Computed values

formula, symmetry, case, theory, Na nearest-neighbour distance at the dislocation core (q = -1) [Å], Löwdin charge on Na at the dislocation core in charge state -1 [e], Hirshfeld magnetic moment of Na at the dislocation core in charge state -1 [Bohr magnetons], lowest-energy site to core center distance (q = -1) [Å], "excess Voronoi volume of its most stable site in the clean dislocation core, for charge state -1 [%]"
hexagonal GaN, "P6_3mc, hexagonal", "Ga-site Na at an a-type TED, Burgers vector 1/3⟨11-20⟩, line along [0001], glide plane (1-100), core structure: 8 ring, one defect per 10.4 Å of line", r2SCAN meta-GGA, 2.34, 0.79, 0.01, 2.3, 15.6